First-principles data

Q: What does r2SCAN+rVV10 give for C13H14ClNO7S [P-1]?
A: The mean Bader charge (C) is 0.45 e, the mean Bader charge (H) is 0.09 e, the mean Bader charge (O) is -1.23 e, the mean Bader charge (N) is -1.51 e, the mean Bader charge (S) is 3.14 e and the mean Bader charge (Cl) is -0.25 e.

Q: What does DFT (r2SCAN) give for NaCu2PSe4 [I-42m]?
A: The mean Bader charge (Na) is 0.85 e, the mean Bader charge (Cu) is 0.43 e, the mean Bader charge (P) is 0.49 e and the mean Bader charge (Se) is -0.55 e.

Task: estimate the DFT (r2SCAN) result for Cs2U3HfO12 [R-3m].
Answer: mean Bader charge (Cs) 0.92 e, mean Bader charge (U) 3.04 e, mean Bader charge (Hf) 2.76 e and mean Bader charge (O) -1.14 e

Task: estimate the DFT (r2SCAN) result for CrB2 [P63/mmc].
Answer: mean Bader charge (Cr) 0.99 e and mean Bader charge (B) -0.50 e

Q: What does DFT (r2SCAN) give for BaGaSn2 [P2_1/m]?
A: The mean Bader charge (Ba) is 1.26 e, the mean Bader charge (Ga) is -0.26 e and the mean Bader charge (Sn) is -0.50 e.

Q: What does DFT (r2SCAN) give for Sr2RuPtIn4 [Amm2]?
A: The mean Bader charge (Sr) is 1.35 e, the mean Bader charge (Ru) is -1.10 e, the mean Bader charge (Pt) is -1.48 e and the mean Bader charge (In) is -0.03 e.

Q: What does DFT (r2SCAN) give for La5InGa4 [P4/mmm]?
A: The mean Bader charge (La) is 1.20 e, the mean Bader charge (In) is -1.12 e and the mean Bader charge (Ga) is -1.22 e.

Q: What does r2SCAN+rVV10 give for C16H12Cl3NO4 [P1]?
A: The mean Bader charge (C) is 0.16 e, the mean Bader charge (H) is 0.10 e, the mean Bader charge (O) is -0.84 e, the mean Bader charge (N) is 0.37 e and the mean Bader charge (Cl) is -0.27 e.